Relaxed structures from a DFT study of these cases:
- bis(tert-butylimido)bis(dimethylamido)molybdenum adsorbed on amorphous HfO2 with 6.7 OH per nm²
- the reaction O-H* + Mo(NtBu)2(NMe2)2 → O-Mo(NtBu)2(NMe2)* + HNMe2 (Mo(NtBu)2(NMe2)2 = bis(tert-butylimido)bis(dimethylamido)molybdenum) on amorphous HfO2 with 6.7 OH per nm²
- the reaction O-H* + Mo(NtBu)2(NMe2)2 → O-Mo(NtBu)(NHtBu)(NMe2)2* (Mo(NtBu)2(NMe2)2 = bis(tert-butylimido)bis(dimethylamido)molybdenum) on amorphous HfO2 with 6.7 OH per nm²

They can include metastable forms and reference structures, such as a clean host or a free molecule. Learned potentials proposed many of the starting structures, and made any amorphous part.

A slab (H28Hf56O126), relaxed in r2SCAN+rVV10 with the first 98 atoms held:
210
Lattice="15.2472 0 0 -0.319 15.6743 0 0 0 35" pbc="T T F"
H 7.604 2.005 6
H -0.179 9.842 6
O 8.225 2.324 6.655
O 0.442 10.161 6.655
H 1.45 0.731 7.021
H 4.524 0.803 7.005
H 8.914 8.568 7.021
H 11.988 8.641 7.005
O 8.821 7.727 7.479
O 1.038 15.564 7.479
O 3.826 1.022 7.627
O 11.291 8.86 7.627
H 10.919 1.131 7.691
H 3.136 8.968 7.691
O 7.547 5.319 7.869
O -0.236 13.156 7.869
O 5.129 7.232 8.066
O 12.593 15.069 8.066
Hf 7.816 3.453 8.209
H 10.625 4.383 8.22
Hf 0.033 11.29 8.209
H 2.842 12.22 8.22
O 5.897 3.012 8.3
O 10.089 3.586 8.311
O 13.361 10.85 8.3
O 2.306 11.423 8.311
O 10.721 0.922 8.61
Hf 7.031 7.106 8.559
O 2.938 8.759 8.61
Hf 14.495 14.944 8.559
O 2.511 3.734 8.75
O 9.975 11.571 8.75
O 11.856 6.194 8.916
Hf 10.344 7.409 8.914
O 4.073 14.031 8.916
Hf 2.561 15.247 8.914
Hf 4.123 2.649 8.981
H 1.353 7.215 8.958
Hf 11.587 10.486 8.981
H 8.817 15.052 8.958
O 14.827 1.235 9.287
O 7.044 9.072 9.287
O 0.89 6.638 9.578
O 8.354 14.475 9.578
O 14.596 4.25 9.751
Hf 4.214 7.455 9.782
O 6.813 12.087 9.751
Hf 11.678 15.292 9.782
O 8.764 6.704 9.932
O 0.981 14.541 9.932
Hf 10.463 2.474 10.042
Hf 2.68 10.312 10.042
O 3.262 1.059 10.13
O 8.433 2.797 10.117
Hf 1.417 4.688 10.109
O 10.726 8.896 10.13
O 0.65 10.634 10.117
Hf 8.881 12.526 10.109
Hf 13.088 5.505 10.356
O 3.423 5.713 10.389
O 6.07 6.754 10.431
Hf 5.305 13.342 10.356
O 10.887 13.55 10.389
O 13.534 14.591 10.431
O 11.571 4.074 10.567
O 3.788 11.911 10.567
O 12.37 1.489 10.836
Hf 14.381 2.308 10.78
O 4.587 9.326 10.836
Hf 6.598 10.145 10.78
O 4.514 3.097 10.872
O 11.978 10.934 10.872
O 10.217 0.44 10.973
O 13.995 7.212 10.951
O 2.434 8.277 10.973
O 6.212 15.049 10.951
O 1.076 2.909 11.216
O 8.54 10.746 11.216
O 6.831 4.718 11.661
Hf 7.788 6.702 11.7
Hf 0.68 7.495 11.69
O 14.295 12.555 11.661
Hf 0.005 14.54 11.7
Hf 8.144 15.332 11.69
Hf 4.758 4.939 11.828
Hf 12.222 12.776 11.828
Hf 2.804 2.056 11.92
Hf 10.268 9.893 11.92
O 0.854 5.526 11.956
O 8.318 13.363 11.956
O 11.955 6.266 12.061
O 4.172 14.104 12.061
O 10.081 2.694 12.168
Hf 8.046 3.218 12.179
O 13.575 4.257 12.203
O 2.298 10.531 12.168
Hf 0.263 11.055 12.179
O 5.792 12.095 12.203
O 1.736 0.349 12.336
O 14.595 0.889 12.264
O 7.279 1.347 12.329
O 9.201 8.186 12.336
O 6.812 8.726 12.264
O 14.743 9.184 12.329
O 9.191 5.189 12.55
O 1.407 13.026 12.55
O 3.048 4.079 12.596
Hf 11.31 4.39 12.634
O 10.513 11.916 12.596
Hf 3.527 12.228 12.634
Hf 11.374 0.889 12.744
Hf 3.591 8.726 12.744
O 4.587 6.864 12.79
Hf 13.144 7.803 12.767
O 12.051 14.701 12.79
Hf 5.361 15.64 12.768
O 4.216 1.242 13.159
O 11.679 9.078 13.159
O 9.63 0.075 13.468
O 12.135 2.623 13.489
O 1.846 7.912 13.468
O 4.352 10.46 13.489
Hf 14.954 4.73 13.61
O 14.543 6.73 13.607
Hf 7.171 12.567 13.61
O 6.761 14.567 13.607
O 7.345 6.66 13.728
O 14.809 14.497 13.728
O 5.152 4.565 13.917
O 12.616 12.402 13.917
Hf 0.575 0.93 13.991
Hf 8.039 8.767 13.991
O 2.187 2.273 14.235
O 7.884 3.569 14.243
O 9.651 10.11 14.235
O 0.1 11.407 14.243
O 14.932 2.765 14.259
O 7.149 10.602 14.259
O 10.695 4.799 14.53
O 2.911 12.635 14.53
Hf 3.08 4.212 14.581
Hf 10.544 12.049 14.581
O 11.815 0.539 14.834
O 1.388 5.271 14.8
Hf 8.738 5.51 14.758
Hf 5.472 6.686 14.752
O 4.032 8.377 14.834
O 8.852 13.109 14.8
Hf 0.954 13.347 14.758
Hf 12.936 14.523 14.751
H 15.002 7.151 14.925
H 7.219 14.988 14.925
O 5.945 1.391 15.012
O 13.408 9.228 15.012
Hf 13.132 2.312 15.141
O 13.414 4.494 15.092
O 9.446 7.581 15.066
Hf 5.349 10.149 15.141
O 5.631 12.331 15.091
O 1.663 15.418 15.066
Hf 3.675 1.022 15.162
Hf 11.139 8.859 15.163
O 12.245 7.081 15.304
O 4.461 14.918 15.298
O 14.251 0.579 15.395
Hf 6.188 3.423 15.374
Hf 2.194 7.289 15.377
O 6.468 8.416 15.395
Hf 13.652 11.26 15.374
Hf 9.659 15.126 15.376
O 3.735 5.943 15.62
O 11.199 13.781 15.62
O 4.111 3.028 15.82
O 0.127 7.403 15.844
O 11.575 10.865 15.82
O 7.592 15.24 15.844
O 6.816 5.369 15.859
O 14.28 13.206 15.858
Hf 11.878 5.271 16.086
Hf 4.095 13.109 16.083
O 11.995 3.106 16.71
O 9.771 5.311 16.708
O 4.213 10.945 16.71
O 1.989 13.15 16.707
Hf 6.268 0.319 16.804
Hf 13.731 8.156 16.803
O 10.103 0.677 16.954
H 11.271 2.519 16.999
O 2.319 8.513 16.955
H 3.487 10.358 16.999
O 4.205 0.861 17.246
O 6.671 2.447 17.166
O 11.669 8.699 17.247
O 14.136 10.284 17.164
H 9.332 0.74 17.538
H 9.384 5.776 17.455
H 1.55 8.575 17.541
H 1.602 13.612 17.456
H 4.14 1.744 17.629
O 13.008 6.231 17.612
H 11.605 9.582 17.631
O 5.228 14.068 17.609
H 7.138 2.631 17.984
H 14.603 10.464 17.983
O 7.381 0.414 18.494
H 13.287 5.952 18.485
O 14.843 8.252 18.494
H 5.51 13.787 18.48
H -0.129 7.5 19.021
H 7.34 15.333 19.014

A slab (C10H51Hf56MoN3O126), relaxed in r2SCAN+rVV10 with the first 98 atoms held:
247
Lattice="15.2472 0 0 -0.319 15.6743 0 0 0 35" pbc="T T F"
H 7.604 2.005 6
H -0.179 9.842 6
O 8.225 2.324 6.655
O 0.442 10.161 6.655
H 1.45 0.731 7.021
H 4.524 0.803 7.005
H 8.914 8.568 7.021
H 11.988 8.641 7.005
O 8.821 7.727 7.479
O 1.038 15.564 7.479
O 3.826 1.022 7.627
O 11.291 8.86 7.627
H 10.919 1.131 7.691
H 3.136 8.968 7.691
O 7.547 5.319 7.869
O -0.236 13.156 7.869
O 5.129 7.232 8.066
O 12.593 15.069 8.066
Hf 7.816 3.453 8.209
H 10.625 4.383 8.22
Hf 0.033 11.29 8.209
H 2.842 12.22 8.22
O 5.897 3.012 8.3
O 10.089 3.586 8.311
O 13.361 10.85 8.3
O 2.306 11.423 8.311
O 10.721 0.922 8.61
Hf 7.031 7.106 8.559
O 2.938 8.759 8.61
Hf 14.495 14.944 8.559
O 2.511 3.734 8.75
O 9.975 11.571 8.75
O 11.856 6.194 8.916
Hf 10.344 7.409 8.914
O 4.073 14.031 8.916
Hf 2.561 15.247 8.914
Hf 4.123 2.649 8.981
H 1.353 7.215 8.958
Hf 11.587 10.486 8.981
H 8.817 15.052 8.958
O 14.827 1.235 9.287
O 7.044 9.072 9.287
O 0.89 6.638 9.578
O 8.354 14.475 9.578
O 14.596 4.25 9.751
Hf 4.214 7.455 9.782
O 6.813 12.087 9.751
Hf 11.678 15.292 9.782
O 8.764 6.704 9.932
O 0.981 14.541 9.932
Hf 10.463 2.474 10.042
Hf 2.68 10.312 10.042
O 3.262 1.059 10.13
O 8.433 2.797 10.117
Hf 1.417 4.688 10.109
O 10.726 8.896 10.13
O 0.65 10.634 10.117
Hf 8.881 12.526 10.109
Hf 13.088 5.505 10.356
O 3.423 5.713 10.389
O 6.07 6.754 10.431
Hf 5.305 13.342 10.356
O 10.887 13.55 10.389
O 13.534 14.591 10.431
O 11.571 4.074 10.567
O 3.788 11.911 10.567
O 12.37 1.489 10.836
Hf 14.381 2.308 10.78
O 4.587 9.326 10.836
Hf 6.598 10.145 10.78
O 4.514 3.097 10.872
O 11.978 10.934 10.872
O 10.217 0.44 10.973
O 13.995 7.212 10.951
O 2.434 8.277 10.973
O 6.212 15.049 10.951
O 1.076 2.909 11.216
O 8.54 10.746 11.216
O 6.831 4.718 11.661
Hf 7.788 6.702 11.7
Hf 0.68 7.495 11.69
O 14.295 12.555 11.661
Hf 0.005 14.54 11.7
Hf 8.144 15.332 11.69
Hf 4.758 4.939 11.828
Hf 12.222 12.776 11.828
Hf 2.804 2.056 11.92
Hf 10.268 9.893 11.92
O 0.854 5.526 11.956
O 8.318 13.363 11.956
O 11.955 6.266 12.061
O 4.172 14.104 12.061
O 10.081 2.694 12.168
Hf 8.046 3.218 12.179
O 13.575 4.257 12.203
O 2.298 10.531 12.168
Hf 0.263 11.055 12.179
O 5.792 12.095 12.203
O 1.738 0.348 12.337
O 14.595 0.889 12.264
O 7.28 1.347 12.331
O 9.205 8.184 12.337
O 6.818 8.719 12.259
O 14.742 9.184 12.329
O 1.405 13.027 12.548
O 3.047 4.081 12.596
Hf 11.308 4.391 12.634
O 9.193 5.188 12.551
O 10.514 11.915 12.597
Hf 3.529 12.228 12.634
Hf 11.373 0.888 12.746
Hf 3.59 8.726 12.745
O 4.587 6.865 12.791
Hf 13.144 7.804 12.763
O 12.052 14.7 12.794
Hf 5.359 15.634 12.78
O 4.223 1.255 13.152
O 11.68 9.077 13.164
O 9.634 0.075 13.471
O 12.133 2.623 13.493
O 1.845 7.91 13.468
O 4.357 10.458 13.485
Hf 14.954 4.73 13.61
O 14.538 6.729 13.609
Hf 7.177 12.567 13.604
O 6.778 14.569 13.601
O 7.348 6.658 13.728
O 14.81 14.497 13.728
O 5.15 4.564 13.917
O 12.62 12.398 13.917
Hf 0.574 0.931 13.99
Hf 8.042 8.764 13.989
O 2.186 2.274 14.229
O 7.888 3.57 14.243
O 9.654 10.11 14.236
O 7.153 10.601 14.243
O 0.105 11.405 14.245
O 14.93 2.766 14.26
O 10.699 4.803 14.532
O 2.909 12.632 14.526
Hf 3.082 4.21 14.582
Hf 10.549 12.047 14.582
Hf 5.472 6.684 14.749
O 11.816 0.54 14.84
O 1.389 5.271 14.801
Hf 8.738 5.507 14.759
O 4.027 8.377 14.835
O 8.857 13.105 14.798
Hf 0.962 13.349 14.756
Hf 12.94 14.523 14.753
H 15.004 7.15 14.922
H 7.231 14.987 14.911
O 5.948 1.388 15.005
O 13.41 9.227 15.015
Hf 3.675 1.021 15.149
Hf 13.132 2.312 15.143
O 13.415 4.494 15.098
O 9.448 7.583 15.071
Hf 5.355 10.155 15.137
O 5.642 12.334 15.088
O 1.659 15.422 15.067
Hf 11.139 8.86 15.166
O 4.455 14.917 15.223
O 12.244 7.083 15.32
O 14.252 0.58 15.397
Hf 6.19 3.416 15.37
Hf 2.199 7.289 15.376
O 6.464 8.414 15.385
Hf 13.658 11.262 15.373
Hf 9.666 15.122 15.384
O 3.736 5.942 15.624
O 11.207 13.775 15.621
O 4.11 3.019 15.821
O 0.13 7.402 15.842
O 11.581 10.865 15.825
O 7.6 15.235 15.836
O 6.816 5.369 15.856
O 14.284 13.205 15.861
Hf 11.878 5.269 16.09
Hf 4.111 13.134 16.072
O 11.998 3.105 16.718
O 9.771 5.308 16.711
H 8.116 10.512 16.659
O 4.174 10.949 16.66
O 2.005 13.179 16.711
Hf 6.279 0.306 16.796
Hf 13.734 8.154 16.8
H 3.437 10.369 16.93
O 10.108 0.638 16.984
H 11.275 2.52 17.014
O 2.314 8.513 16.962
O 6.682 2.449 17.146
O 4.205 0.813 17.232
O 14.135 10.284 17.169
O 11.679 8.714 17.26
H 8.951 12.733 17.329
H 1.633 13.695 17.432
H 9.378 5.765 17.459
H 1.531 8.568 17.531
H 9.347 0.666 17.585
H 4.134 1.683 17.641
O 13.009 6.233 17.619
H 11.646 9.613 17.608
O 5.277 14.033 17.603
H 9.243 9.561 17.654
C 8.286 10.09 17.654
H 7.501 9.359 17.862
H 7.142 2.6 17.975
H 14.618 10.461 17.98
H 10.28 11.905 18.164
C 9.271 12.309 18.284
O 7.37 0.452 18.484
H 13.3 5.947 18.486
O 14.869 8.248 18.485
C 8.286 11.211 18.697
N 6.96 11.781 18.723
H -0.09 7.477 18.976
H 9.294 13.109 19.026
H 7.003 15.399 19.12
H 4.763 10.05 19.227
Mo 5.76 12.968 19.165
H 3.015 10.308 19.328
C 3.981 10.555 19.787
N 4.195 11.989 19.771
H 2.18 12.513 20.038
H 9.631 10.21 20.072
C 8.632 10.653 20.079
H 7.913 9.884 20.369
H 3.339 13.79 20.448
C 3.161 12.714 20.489
N 6.316 14.013 20.463
H 8.646 15.372 20.652
H 3.967 10.177 20.818
H 8.606 11.449 20.824
H 6.773 0.931 21.087
H 8.877 13.743 21.312
H 3.119 12.408 21.543
C 8.415 14.715 21.493
C 6.9 14.562 21.663
C 6.58 0.258 21.924
H 5.501 0.154 22.044
H 8.855 15.143 22.396
H 7.03 12.625 22.628
H 6.993 0.699 22.834
C 6.593 13.607 22.821
H 5.515 13.488 22.937
H 7.005 13.997 23.754

A slab (C10H51Hf56MoN3O126), relaxed in r2SCAN+rVV10 with the first 98 atoms held:
247
Lattice="15.2472 0 0 -0.319 15.6743 0 0 0 35" pbc="T T F"
H 7.604 2.005 6
H -0.179 9.842 6
O 8.225 2.324 6.655
O 0.442 10.161 6.655
H 1.45 0.731 7.021
H 4.524 0.804 7.005
H 8.914 8.568 7.021
H 11.988 8.641 7.005
O 8.821 7.727 7.479
O 1.038 15.564 7.479
O 3.826 1.022 7.627
O 11.291 8.86 7.627
H 10.919 1.131 7.691
H 3.136 8.968 7.691
O 7.547 5.319 7.87
O -0.236 13.156 7.87
O 5.129 7.232 8.066
O 12.593 15.069 8.066
Hf 7.816 3.453 8.209
H 10.625 4.383 8.22
Hf 0.032 11.29 8.209
H 2.842 12.22 8.22
O 5.897 3.012 8.3
O 10.089 3.586 8.312
O 13.361 10.85 8.3
O 2.306 11.423 8.312
O 10.721 0.922 8.61
Hf 7.031 7.106 8.558
O 2.938 8.759 8.61
Hf 14.495 14.944 8.558
O 2.511 3.734 8.75
O 9.975 11.571 8.75
O 11.856 6.194 8.916
Hf 10.344 7.409 8.914
O 4.073 14.031 8.916
Hf 2.561 15.247 8.914
Hf 4.123 2.649 8.981
H 1.353 7.215 8.958
Hf 11.587 10.486 8.981
H 8.817 15.052 8.958
O 14.827 1.235 9.287
O 7.044 9.072 9.287
O 0.89 6.638 9.578
O 8.354 14.475 9.578
O 14.596 4.25 9.751
Hf 4.214 7.455 9.782
O 6.813 12.088 9.751
Hf 11.678 15.292 9.782
O 8.764 6.704 9.932
O 0.981 14.541 9.932
Hf 10.463 2.474 10.042
Hf 2.68 10.312 10.042
O 3.262 1.059 10.13
O 8.433 2.797 10.117
Hf 1.417 4.688 10.109
O 10.726 8.896 10.13
O 0.65 10.634 10.117
Hf 8.881 12.526 10.109
Hf 13.088 5.505 10.356
O 3.423 5.713 10.39
O 6.07 6.754 10.431
Hf 5.305 13.342 10.356
O 10.887 13.55 10.39
O 13.534 14.591 10.431
O 11.571 4.074 10.567
O 3.788 11.911 10.567
O 12.37 1.489 10.836
Hf 14.381 2.308 10.78
O 4.586 9.326 10.836
Hf 6.598 10.145 10.78
O 4.514 3.097 10.872
O 11.978 10.934 10.872
O 10.217 0.44 10.973
O 13.995 7.212 10.951
O 2.434 8.277 10.973
O 6.212 15.049 10.951
O 1.076 2.909 11.216
O 8.54 10.746 11.216
O 6.831 4.718 11.661
Hf 7.788 6.702 11.7
Hf 0.68 7.495 11.69
O 14.295 12.555 11.661
Hf 0.005 14.54 11.7
Hf 8.144 15.332 11.69
Hf 4.758 4.939 11.828
Hf 12.222 12.776 11.828
Hf 2.804 2.056 11.92
Hf 10.268 9.893 11.92
O 0.854 5.526 11.956
O 8.318 13.363 11.956
O 11.955 6.266 12.061
O 4.172 14.104 12.061
O 10.081 2.694 12.168
Hf 8.046 3.218 12.179
O 13.575 4.257 12.203
O 2.298 10.531 12.168
Hf 0.263 11.055 12.179
O 5.792 12.094 12.203
O 1.737 0.348 12.337
O 14.595 0.889 12.264
O 7.28 1.347 12.332
O 9.205 8.184 12.337
O 6.817 8.719 12.259
O 14.742 9.184 12.33
O 1.405 13.027 12.548
O 3.047 4.081 12.596
Hf 11.308 4.39 12.634
O 9.193 5.188 12.552
O 10.514 11.915 12.597
Hf 3.529 12.228 12.635
Hf 11.373 0.888 12.746
Hf 3.59 8.726 12.745
O 4.588 6.865 12.791
Hf 13.144 7.804 12.764
O 12.052 14.7 12.794
Hf 5.359 15.635 12.781
O 4.222 1.255 13.152
O 11.68 9.078 13.164
O 9.633 0.075 13.471
O 12.133 2.623 13.492
O 1.845 7.911 13.468
O 4.357 10.458 13.486
Hf 14.954 4.73 13.61
O 14.538 6.729 13.609
Hf 7.177 12.567 13.604
O 6.778 14.569 13.601
O 7.348 6.658 13.728
O 14.809 14.497 13.728
O 5.15 4.564 13.916
O 12.619 12.398 13.917
Hf 0.573 0.931 13.99
Hf 8.042 8.765 13.989
O 2.186 2.274 14.228
O 7.888 3.569 14.243
O 9.654 10.11 14.236
O 7.152 10.601 14.243
O 0.104 11.405 14.245
O 14.93 2.766 14.26
O 10.698 4.802 14.533
O 2.908 12.632 14.526
Hf 3.082 4.21 14.581
Hf 10.549 12.047 14.582
Hf 5.472 6.684 14.749
O 11.815 0.54 14.839
O 1.389 5.271 14.8
Hf 8.737 5.507 14.759
O 4.028 8.377 14.836
O 8.857 13.104 14.798
Hf 0.962 13.349 14.756
Hf 12.939 14.523 14.753
H 15.004 7.15 14.922
H 7.231 14.986 14.912
O 5.948 1.387 15.004
O 13.41 9.228 15.015
Hf 3.675 1.021 15.148
Hf 13.132 2.312 15.143
O 13.414 4.494 15.097
O 9.447 7.583 15.072
Hf 5.354 10.155 15.138
O 5.642 12.334 15.088
O 1.659 15.422 15.066
Hf 11.138 8.86 15.166
O 4.455 14.917 15.223
O 12.244 7.083 15.318
O 14.251 0.58 15.396
Hf 6.189 3.416 15.369
Hf 2.199 7.289 15.376
O 6.464 8.414 15.386
Hf 13.657 11.262 15.373
Hf 9.666 15.122 15.383
O 3.737 5.941 15.623
O 11.206 13.776 15.621
O 4.11 3.018 15.82
O 0.13 7.403 15.841
O 11.58 10.865 15.826
O 7.599 15.234 15.836
O 6.816 5.368 15.855
O 14.283 13.205 15.861
Hf 11.878 5.27 16.09
Hf 4.11 13.135 16.071
O 11.998 3.106 16.718
O 9.771 5.31 16.711
H 8.122 10.533 16.658
O 4.176 10.95 16.663
O 2.005 13.179 16.712
Hf 6.279 0.306 16.796
Hf 13.735 8.155 16.8
H 3.439 10.369 16.933
O 10.107 0.64 16.983
H 11.275 2.521 17.013
O 2.315 8.513 16.962
O 6.681 2.448 17.145
O 4.205 0.814 17.232
O 14.135 10.283 17.169
O 11.678 8.712 17.26
H 8.921 12.757 17.337
H 1.634 13.698 17.43
H 9.38 5.772 17.457
H 1.532 8.568 17.531
H 9.346 0.667 17.584
H 4.134 1.684 17.64
O 13.01 6.233 17.618
H 11.644 9.611 17.61
O 5.274 14.036 17.604
H 9.238 9.579 17.661
C 8.28 10.107 17.653
H 7.494 9.376 17.851
H 7.142 2.599 17.974
H 14.618 10.461 17.98
H 10.258 11.938 18.168
C 9.247 12.333 18.29
O 7.371 0.452 18.483
H 13.298 5.95 18.486
O 14.867 8.249 18.486
C 8.271 11.225 18.701
N 6.941 11.785 18.731
H -0.091 7.478 18.977
H 9.264 13.131 19.035
H 7.001 15.402 19.122
H 4.712 10.068 19.246
Mo 5.746 12.977 19.172
H 2.967 10.354 19.331
C 3.932 10.587 19.797
N 4.17 12.017 19.781
H 2.161 12.569 20.039
H 9.627 10.233 20.07
C 8.624 10.665 20.08
H 7.914 9.888 20.367
H 3.336 13.833 20.443
C 3.143 12.76 20.49
N 6.312 14.022 20.466
H 8.645 15.373 20.658
H 3.903 10.211 20.829
H 8.591 11.458 20.829
H 6.774 0.94 21.09
H 8.871 13.746 21.323
H 3.094 12.462 21.546
C 8.41 14.719 21.5
C 6.895 14.57 21.667
C 6.578 0.267 21.927
H 5.498 0.167 22.046
H 8.848 15.149 22.403
H 7.012 12.631 22.629
H 6.991 0.707 22.837
C 6.584 13.615 22.825
H 5.505 13.504 22.944
H 7.001 14 23.758

A slab (H28Hf56O126), relaxed in r2SCAN+rVV10 with the first 98 atoms held:
210
Lattice="15.2472 0 0 -0.319 15.6743 0 0 0 35" pbc="T T F"
H 7.604 2.005 6
H -0.179 9.842 6
O 8.225 2.324 6.655
O 0.442 10.161 6.655
H 1.45 0.731 7.021
H 4.524 0.804 7.006
H 8.914 8.568 7.021
H 11.988 8.641 7.006
O 8.821 7.727 7.479
O 1.038 15.564 7.479
O 3.826 1.022 7.627
O 11.291 8.86 7.627
H 10.919 1.131 7.691
H 3.136 8.968 7.691
O 7.547 5.319 7.87
O -0.236 13.156 7.87
O 5.129 7.232 8.066
O 12.593 15.069 8.066
Hf 7.816 3.453 8.209
H 10.625 4.383 8.22
Hf 0.032 11.29 8.209
H 2.842 12.22 8.22
O 5.897 3.012 8.3
O 10.089 3.586 8.312
O 13.361 10.85 8.3
O 2.306 11.423 8.312
O 10.721 0.922 8.61
Hf 7.031 7.106 8.558
O 2.938 8.759 8.61
Hf 14.495 14.944 8.558
O 2.511 3.734 8.75
O 9.975 11.571 8.75
O 11.856 6.194 8.916
Hf 10.344 7.409 8.914
O 4.073 14.031 8.916
Hf 2.561 15.247 8.914
Hf 4.123 2.649 8.981
H 1.353 7.215 8.958
Hf 11.587 10.486 8.981
H 8.817 15.052 8.958
O 14.827 1.235 9.287
O 7.044 9.072 9.287
O 0.89 6.638 9.578
O 8.354 14.475 9.578
O 14.596 4.25 9.751
Hf 4.214 7.455 9.782
O 6.813 12.088 9.751
Hf 11.678 15.292 9.782
O 8.764 6.704 9.932
O 0.981 14.541 9.932
Hf 10.463 2.474 10.042
Hf 2.68 10.312 10.042
O 3.262 1.059 10.13
O 8.433 2.797 10.117
Hf 1.417 4.688 10.109
O 10.726 8.896 10.13
O 0.65 10.634 10.117
Hf 8.881 12.526 10.109
Hf 13.088 5.505 10.356
O 3.423 5.713 10.39
O 6.07 6.754 10.431
Hf 5.305 13.342 10.356
O 10.887 13.55 10.39
O 13.534 14.591 10.431
O 11.571 4.074 10.567
O 3.788 11.911 10.567
O 12.37 1.489 10.836
Hf 14.381 2.308 10.78
O 4.586 9.326 10.836
Hf 6.598 10.145 10.78
O 4.514 3.097 10.872
O 11.978 10.934 10.872
O 10.217 0.44 10.973
O 13.995 7.212 10.951
O 2.434 8.277 10.973
O 6.212 15.049 10.951
O 1.076 2.909 11.216
O 8.54 10.746 11.216
O 6.831 4.718 11.661
Hf 7.788 6.702 11.7
Hf 0.68 7.495 11.69
O 14.295 12.555 11.661
Hf 0.005 14.54 11.7
Hf 8.144 15.332 11.69
Hf 4.758 4.939 11.828
Hf 12.222 12.776 11.828
Hf 2.804 2.056 11.92
Hf 10.268 9.893 11.92
O 0.854 5.526 11.956
O 8.318 13.363 11.956
O 11.955 6.266 12.061
O 4.172 14.104 12.061
O 10.081 2.694 12.168
Hf 8.046 3.218 12.179
O 13.575 4.257 12.203
O 2.298 10.531 12.168
Hf 0.263 11.055 12.179
O 5.792 12.094 12.203
O 1.74 0.347 12.338
O 14.599 0.888 12.263
O 7.28 1.349 12.33
O 9.204 8.186 12.337
O 6.816 8.725 12.264
O 14.743 9.184 12.33
O 1.407 13.03 12.548
O 3.047 4.082 12.595
Hf 11.31 4.389 12.632
O 9.193 5.191 12.552
O 10.511 11.918 12.595
Hf 3.525 12.228 12.635
Hf 3.593 8.726 12.743
Hf 11.364 0.883 12.751
O 4.591 6.865 12.79
Hf 13.144 7.799 12.772
O 12.053 14.704 12.803
Hf 5.354 15.634 12.778
O 4.226 1.263 13.152
O 11.689 9.09 13.158
O 9.636 0.06 13.463
O 12.135 2.616 13.492
O 1.849 7.911 13.467
O 4.358 10.459 13.482
Hf 14.963 4.731 13.603
O 14.554 6.73 13.602
Hf 7.169 12.574 13.604
O 6.783 14.578 13.594
O 7.349 6.662 13.728
O 14.809 14.499 13.728
O 5.153 4.566 13.918
O 12.62 12.391 13.911
Hf 0.577 0.931 13.989
Hf 8.04 8.768 13.991
O 2.186 2.274 14.229
O 7.889 3.571 14.247
O 9.655 10.109 14.233
O 0.102 11.412 14.245
O 14.929 2.766 14.261
O 7.157 10.608 14.258
O 10.694 4.783 14.533
O 2.901 12.611 14.529
Hf 3.082 4.212 14.582
Hf 10.554 12.035 14.579
O 1.388 5.269 14.805
Hf 8.736 5.506 14.758
Hf 5.475 6.688 14.752
O 4.036 8.379 14.832
O 8.865 13.112 14.815
Hf 0.963 13.351 14.759
Hf 12.945 14.523 14.751
O 11.786 0.543 14.87
H 15.01 7.149 14.918
H 7.25 15.131 14.86
O 5.949 1.403 15.011
O 13.425 9.24 15.014
Hf 13.133 2.324 15.139
O 13.415 4.498 15.083
O 9.452 7.583 15.068
Hf 5.352 10.156 15.136
O 5.633 12.338 15.073
O 1.656 15.423 15.067
Hf 3.683 1.021 15.153
Hf 11.141 8.86 15.156
O 4.441 14.912 15.201
O 12.26 7.091 15.251
O 14.239 0.586 15.394
Hf 6.183 3.42 15.373
Hf 2.202 7.292 15.376
O 6.47 8.421 15.391
Hf 13.658 11.266 15.374
Hf 9.661 15.064 15.383
O 3.739 5.945 15.62
O 11.224 13.753 15.622
O 4.107 3.027 15.823
O 0.133 7.403 15.837
O 11.579 10.857 15.822
O 7.628 15.366 15.779
O 6.824 5.374 15.855
O 14.279 13.215 15.859
Hf 11.888 5.306 16.064
Hf 4.105 13.134 16.066
O 12.03 3.148 16.738
O 9.789 5.319 16.711
O 4.222 10.963 16.697
O 2.002 13.175 16.703
Hf 6.303 0.335 16.825
Hf 13.753 8.175 16.797
O 2.323 8.517 16.951
H 3.496 10.385 16.997
H 11.268 2.654 17.071
O 10.113 0.252 17.212
O 4.221 0.838 17.231
O 6.654 2.476 17.186
O 11.678 8.679 17.236
O 14.136 10.298 17.174
H 9.411 5.805 17.449
H 1.636 13.664 17.445
H 1.552 8.587 17.535
H 4.139 1.719 17.618
O 13.024 6.25 17.591
H 11.599 9.556 17.63
O 5.237 14.085 17.565
H 10.926 0.119 17.707
H 7.126 2.695 17.991
H 14.616 10.48 17.985
H 8.392 0.271 18.325
H 5.742 13.831 18.342
O 7.431 0.209 18.439
H 13.282 5.988 18.475
O 14.88 8.261 18.478
H -0.053 7.492 18.957
